Calculated properties

glassy InGaZnO4, O atom (neighbours Zn at 1.98 Å (which has 4 O), In at 2.19 Å (6 O), In at 2.23 Å (5 O), In at 2.24 Å (6 O); 2.63 Å from the defect) at an O vacancy holding one H (charge +1; as H on metal; the missing O was bonded to 2 In and 2 Zn; nearest metals Zn at 1.9 Å, In at 2.0 Å, In at 2.4 Å, Zn at 2.5 Å and Zn at 3.8 Å)
functional: r2SCAN
remark: not checked against measurements; a learned potential made the glass; without the cell's charged background, about 0.2 eV higher per unit of positive charge; with the core hole its sign may differ
initial-state O 1s core-level shift (CLS) from the mean O binding energy in the defect-free film: 0.14 eV
O 1s BE shift (initial state only, same atom, defective minus pristine): 0.41 eV

amorphous In-Ga-Zn oxide (In:Ga:Zn = 4:2:3), O atom (bonded to 1 In, 1 Ga and 1 Zn; 3.06 Å from the defect) at interstitial H (charge -1; as H on metal; nearest metals In at 1.9 Å, Ga at 2.0 Å, Ga at 2.1 Å, Ga at 2.8 Å and Zn at 3.4 Å)
functional: r2SCAN
remark: not checked against measurements; a learned potential made the glass; usually not the lowest form at this charge; without the cell's charged background, about 0.2 eV higher per unit of positive charge; with the core hole its sign may differ
initial-state O 1s core-level shift (CLS) from the mean O binding energy in the defect-free film: -0.17 eV
O 1s BE shift (initial state only, same atom, defective minus pristine): -0.05 eV

amorphous In-Ga-O with In:Ga = 1:1, O atom (bonded to 2 In and 2 Ga; 3.58 Å from the defect) at an O vacancy (charge 0; the missing O was bonded to 3 In and 1 Ga; nearest metals Ga at 1.7 Å, In at 2.0 Å, In at 2.5 Å, In at 2.7 Å and In at 3.2 Å)
functional: r2SCAN
remark: not checked against measurements; a learned potential made the glass; it may ionize in a larger cell; with the core hole its sign may differ
initial-state O 1s core-level shift (CLS) from the mean O binding energy in the defect-free film: -0.26 eV
O 1s BE shift (initial state only, same atom, defective minus pristine): -0.09 eV

amorphous InGaZnO_x (In/Ga/Zn molar ratio 1/3/6), O atom (bonded to 1 In and 3 Zn; 3.27 Å from the defect) at an O vacancy (charge +2; the missing O was bonded to 1 Ga and 3 Zn; nearest metals Ga at 2.1 Å, Zn at 2.4 Å, Zn at 2.4 Å, Zn at 2.6 Å and Zn at 2.9 Å)
functional: r2SCAN
remark: not checked against measurements; a learned potential made the glass; includes a lasting rearrangement of the glass; without the cell's charged background, about 0.2 eV higher per unit of positive charge; with the core hole its sign may differ
initial-state O 1s core-level shift (CLS) from the mean O binding energy in the defect-free film: 0.21 eV
O 1s BE shift (initial state only, same atom, defective minus pristine): 0.02 eV

amorphous InGaZnO_x (In/Ga/Zn molar ratio 5/1/3), O atom (bonded to 2 In and 2 Zn; 3.13 Å from the defect) at interstitial H (charge -1; as a hydroxyl; nearest metals Zn at 2.4 Å, In at 2.6 Å, In at 2.7 Å, In at 2.7 Å and In at 2.8 Å)
functional: r2SCAN
remark: not checked against measurements; a learned potential made the glass; it may ionize in a larger cell; metals trap two of the electrons, and in HSE06 such forms are almost never as stable as charge +1; without the cell's charged background, about 0.2 eV higher per unit of positive charge; with the core hole its sign may differ
initial-state O 1s core-level shift (CLS) from the mean O binding energy in the defect-free film: -0.20 eV
O 1s BE shift (initial state only, same atom, defective minus pristine): -0.53 eV

amorphous In-Ga-Zn oxide (In:Ga:Zn = 1:2:1), O atom (neighbours Ga at 1.87 Å (which has 4 O), In at 2.11 Å (5 O), In at 2.22 Å (6 O), In at 2.58 Å (4 O); 2.07 Å from the defect) at an O vacancy (charge 0; the missing O was bonded to 3 In and 1 Ga; nearest metals In at 1.3 Å, Ga at 2.0 Å, In at 2.4 Å, In at 2.5 Å and Zn at 3.1 Å)
functional: r2SCAN
remark: not checked against measurements; a learned potential made the glass; with the core hole its sign may differ
initial-state O 1s core-level shift (CLS) from the mean O binding energy in the defect-free film: 0.47 eV
O 1s BE shift (initial state only, same atom, defective minus pristine): 0.96 eV

amorphous Ga-Zn-O with Ga:Zn = 5:1, O atom (bonded to 2 Ga and 1 Zn; 3.14 Å from the defect) at an O vacancy (charge 0; the missing O was bonded to 3 Ga; nearest metals Ga at 1.5 Å, Ga at 1.9 Å, Ga at 2.5 Å, Ga at 3.1 Å and Ga at 3.5 Å)
functional: r2SCAN
remark: not checked against measurements; a learned potential made the glass; with the core hole its sign may differ
initial-state O 1s core-level shift (CLS) from the mean O binding energy in the defect-free film: -0.28 eV
O 1s BE shift (initial state only, same atom, defective minus pristine): -0.33 eV

amorphous InGaZnO_x (In/Ga/Zn molar ratio 2/1/2), O atom (bonded to 1 In, 1 Ga and 1 Zn; 2.98 Å from the defect) at an O vacancy holding one H (charge +1; as H on metal; the missing O was bonded to 1 In, 1 Ga and 2 Zn; nearest metals Zn at 2.0 Å, Zn at 2.0 Å, Ga at 2.2 Å, In at 2.9 Å and Zn at 3.1 Å)
functional: r2SCAN
remark: not checked against measurements; a learned potential made the glass; includes a lasting rearrangement of the glass; without the cell's charged background, about 0.2 eV higher per unit of positive charge; with the core hole its sign may differ
initial-state O 1s core-level shift (CLS) from the mean O binding energy in the defect-free film: 0.17 eV
O 1s BE shift (initial state only, same atom, defective minus pristine): -0.24 eV

amorphous InGaZnO_x (In/Ga/Zn molar ratio 4/1/1), O atom (bonded to 4 In; 3.60 Å from the defect) at an O vacancy (charge +2; the missing O was bonded to 2 In and 1 Ga; nearest metals In at 2.1 Å, In at 2.2 Å, Ga at 2.2 Å, In at 3.2 Å and In at 3.9 Å)
functional: r2SCAN
remark: not checked against measurements; a learned potential made the glass; without the cell's charged background, about 0.2 eV higher per unit of positive charge; with the core hole its sign may differ
initial-state O 1s core-level shift (CLS) from the mean O binding energy in the defect-free film: 0.55 eV
O 1s BE shift (initial state only, same atom, defective minus pristine): -0.14 eV

amorphous InGaZnO_x (In/Ga/Zn molar ratio 1/1/2), O atom (bonded to 3 In and 1 Zn; 2.14 Å from the defect) at an O vacancy (charge +2; the missing O was bonded to 3 In and 1 Zn; nearest metals In at 2.1 Å, In at 2.2 Å, Zn at 2.4 Å, In at 2.8 Å and Zn at 3.5 Å)
functional: r2SCAN
remark: not checked against measurements; a learned potential made the glass; includes a lasting rearrangement of the glass; without the cell's charged background, about 0.2 eV higher per unit of positive charge; with the core hole its sign may differ
initial-state O 1s core-level shift (CLS) from the mean O binding energy in the defect-free film: 0.39 eV
O 1s BE shift (initial state only, same atom, defective minus pristine): 0.07 eV

amorphous InGaZnO_x (In/Ga/Zn molar ratio 3/1/1), O atom (bonded to 4 In and 1 Ga; to 3 In and 1 Ga without the defect; 2.93 Å from the defect) at interstitial H (charge -1; as H on metal; nearest metals In at 1.8 Å, Ga at 1.8 Å, In at 3.1 Å, Ga at 3.1 Å and In at 3.4 Å)
functional: r2SCAN
remark: not checked against measurements; a learned potential made the glass; usually not the lowest form at this charge; without the cell's charged background, about 0.2 eV higher per unit of positive charge; with the core hole its sign may differ
initial-state O 1s core-level shift (CLS) from the mean O binding energy in the defect-free film: -0.08 eV
O 1s BE shift (initial state only, same atom, defective minus pristine): -0.07 eV

amorphous In-Ga-Zn oxide (In:Ga:Zn = 5:1:6), O atom (of a hydroxyl; neighbours Zn at 2.12 Å (which has 4 O), Zn at 2.18 Å (4 O), In at 2.22 Å (5 O); H at 0.972 Å; 0.97 Å from the defect) at interstitial H (charge +1; as a hydroxyl; nearest metals Zn at 2.5 Å, Zn at 2.6 Å, In at 2.7 Å, In at 3.0 Å and Zn at 3.3 Å)
functional: r2SCAN
remark: not checked against measurements; a learned potential made the glass; without the cell's charged background, about 0.2 eV higher per unit of positive charge; with the core hole its sign may differ
initial-state O 1s core-level shift (CLS) from the mean O binding energy in the defect-free film: 1.24 eV
O 1s BE shift (initial state only, same atom, defective minus pristine): 1.27 eV

amorphous In-Ga-Zn oxide (In:Ga:Zn = 2:1:1), O atom (bonded to 3 In; 3.13 Å from the defect) at an O vacancy (charge +2; the missing O was bonded to 3 In and 1 Zn; nearest metals Zn at 2.1 Å, In at 2.2 Å, In at 2.8 Å, In at 2.9 Å and Ga at 3.1 Å)
functional: r2SCAN
remark: not checked against measurements; a learned potential made the glass; includes a lasting rearrangement of the glass; without the cell's charged background, about 0.2 eV higher per unit of positive charge; with the core hole its sign may differ
initial-state O 1s core-level shift (CLS) from the mean O binding energy in the defect-free film: -0.19 eV
O 1s BE shift (initial state only, same atom, defective minus pristine): 0.07 eV

amorphous In-Zn-O with In:Zn = 1:2, O atom (bonded to 1 In and 3 Zn; 3.63 Å from the defect) at an O vacancy (charge +2; the missing O was bonded to 2 In and 2 Zn; nearest metals In at 2.2 Å, Zn at 2.3 Å, Zn at 2.4 Å, In at 2.6 Å and Zn at 3.4 Å)
functional: r2SCAN
remark: not checked against measurements; a learned potential made the glass; includes a lasting rearrangement of the glass; without the cell's charged background, about 0.2 eV higher per unit of positive charge; with the core hole its sign may differ
initial-state O 1s core-level shift (CLS) from the mean O binding energy in the defect-free film: 0.65 eV
O 1s BE shift (initial state only, same atom, defective minus pristine): 0.28 eV

amorphous In-Ga-O with In:Ga = 1:5, O atom (bonded to 2 In and 2 Ga; 2.55 Å from the defect) at an O vacancy holding one H (charge +1; as H on metal; the missing O was bonded to 1 In and 3 Ga; nearest metals Ga at 2.0 Å, In at 2.3 Å, Ga at 2.4 Å, Ga at 2.9 Å and In at 3.6 Å)
functional: r2SCAN
remark: not checked against measurements; a learned potential made the glass; without the cell's charged background, about 0.2 eV higher per unit of positive charge; with the core hole its sign may differ
initial-state O 1s core-level shift (CLS) from the mean O binding energy in the defect-free film: 0.40 eV
O 1s BE shift (initial state only, same atom, defective minus pristine): 0.10 eV

amorphous In-Zn oxide (In:Zn = 1:1), O atom (bonded to 1 In and 3 Zn; 3.51 Å from the defect) at interstitial H (charge -1; as a hydroxyl; nearest metals In at 2.3 Å, In at 2.7 Å, Zn at 2.8 Å, In at 2.8 Å and Zn at 3.0 Å)
functional: r2SCAN
remark: not checked against measurements; a learned potential made the glass; it may ionize in a larger cell; metals trap two of the electrons, and in HSE06 such forms are almost never as stable as charge +1; includes a lasting rearrangement of the glass; without the cell's charged background, about 0.2 eV higher per unit of positive charge; with the core hole its sign may differ
initial-state O 1s core-level shift (CLS) from the mean O binding energy in the defect-free film: 0.11 eV
O 1s BE shift (initial state only, same atom, defective minus pristine): 0.04 eV

amorphous In-Ga oxide (In:Ga = 3:1), O atom (bonded to 4 In; 2.81 Å from the defect) at interstitial H (charge +1; as a hydroxyl; nearest metals In at 2.5 Å, In at 2.7 Å, In at 2.7 Å, In at 2.9 Å and In at 3.2 Å)
functional: r2SCAN
remark: not checked against measurements; a learned potential made the glass; without the cell's charged background, about 0.2 eV higher per unit of positive charge; with the core hole its sign may differ
initial-state O 1s core-level shift (CLS) from the mean O binding energy in the defect-free film: 0.01 eV
O 1s BE shift (initial state only, same atom, defective minus pristine): 0.09 eV

amorphous InGaZnO_x (In/Ga/Zn molar ratio 2/2/1), O atom (neighbours Zn at 1.94 Å (which has 4 O), Ga at 1.98 Å (5 O), Ga at 2.00 Å (5 O), In at 2.36 Å (6 O)), quenched structure 4, no defects
functional: r2SCAN
remark: not checked against measurements; a learned potential made the glass
initial-state O 1s core-level shift (CLS) from the mean O binding energy in the defect-free film: 0.39 eV

amorphous In-Ga-Zn oxide (In:Ga:Zn = 10:1:1), O atom (bonded to 2 In and 1 Ga; 2.89 Å from the defect) at an O vacancy holding two H (charge +2; as one H on metal and a hydroxyl; the missing O was bonded to 3 In; nearest metals In at 1.8 Å, In at 2.3 Å, In at 2.3 Å, In at 3.2 Å and In at 3.6 Å)
functional: r2SCAN
remark: not checked against measurements; a learned potential made the glass; without the cell's charged background, about 0.2 eV higher per unit of positive charge; with the core hole its sign may differ
initial-state O 1s core-level shift (CLS) from the mean O binding energy in the defect-free film: 0.12 eV
O 1s BE shift (initial state only, same atom, defective minus pristine): 0.22 eV

glassy In2O3, O atom (bonded to 4 In; 3.30 Å from the defect) at interstitial H (charge +1; as a hydroxyl; nearest metals In at 2.6 Å, In at 2.7 Å, In at 2.8 Å, In at 2.9 Å and In at 3.1 Å)
functional: r2SCAN
remark: not checked against measurements; a learned potential made the glass; without the cell's charged background, about 0.2 eV higher per unit of positive charge; with the core hole its sign may differ
initial-state O 1s core-level shift (CLS) from the mean O binding energy in the defect-free film: 0.34 eV
O 1s BE shift (initial state only, same atom, defective minus pristine): 0.12 eV

amorphous InGaZnO_x (In/Ga/Zn molar ratio 1/1/4), O atom (bonded to 1 Ga and 3 Zn; 2.54 Å from the defect) at an O vacancy (charge +2; the missing O was bonded to 1 In and 3 Zn; nearest metals Zn at 2.4 Å, Zn at 2.4 Å, Zn at 2.4 Å, In at 2.6 Å and Zn at 3.1 Å)
functional: r2SCAN
remark: not checked against measurements; a learned potential made the glass; includes a lasting rearrangement of the glass; without the cell's charged background, about 0.2 eV higher per unit of positive charge; with the core hole its sign may differ
initial-state O 1s core-level shift (CLS) from the mean O binding energy in the defect-free film: 0.12 eV
O 1s BE shift (initial state only, same atom, defective minus pristine): 0.35 eV

amorphous In-Zn-O with In:Zn = 2:1, O atom (bonded to 4 In; 2.85 Å from the defect) at an O vacancy holding one H (charge +1; as H on metal; the missing O was bonded to 3 In; nearest metals In at 1.8 Å, In at 2.1 Å, In at 3.5 Å, In at 3.6 Å and In at 3.6 Å)
functional: r2SCAN
remark: not checked against measurements; a learned potential made the glass; includes a lasting rearrangement of the glass; without the cell's charged background, about 0.2 eV higher per unit of positive charge; with the core hole its sign may differ
initial-state O 1s core-level shift (CLS) from the mean O binding energy in the defect-free film: -0.18 eV
O 1s BE shift (initial state only, same atom, defective minus pristine): -0.06 eV

amorphous Ga-Zn-O with Ga:Zn = 1:2, O atom (bonded to 2 Ga and 1 Zn; 2.70 Å from the defect) at interstitial H (charge +1; as a hydroxyl; nearest metals Ga at 2.4 Å, Zn at 2.5 Å, Zn at 2.5 Å, Zn at 2.6 Å and Zn at 2.8 Å)
functional: r2SCAN
remark: not checked against measurements; a learned potential made the glass; includes a lasting rearrangement of the glass; without the cell's charged background, about 0.2 eV higher per unit of positive charge; with the core hole its sign may differ
initial-state O 1s core-level shift (CLS) from the mean O binding energy in the defect-free film: 0.48 eV
O 1s BE shift (initial state only, same atom, defective minus pristine): 0.19 eV

amorphous In-Zn-O with In:Zn = 1:5, O atom (bonded to 2 In and 2 Zn; 3.03 Å from the defect) at an O vacancy holding one H (charge +1; as H on metal; the missing O was bonded to 3 In; nearest metals In at 2.1 Å, In at 2.2 Å, In at 2.9 Å, In at 3.5 Å and Zn at 3.6 Å)
functional: r2SCAN
remark: not checked against measurements; a learned potential made the glass; without the cell's charged background, about 0.2 eV higher per unit of positive charge; with the core hole its sign may differ
initial-state O 1s core-level shift (CLS) from the mean O binding energy in the defect-free film: 0.41 eV
O 1s BE shift (initial state only, same atom, defective minus pristine): 0.03 eV